compound; space group; system; theory; Bader charge of the Er atom (defect charge 0) [e]
Al3GaP4; P-43m, #215; Er_Ga center, atomically ordered alloy; r2SCAN; 1.77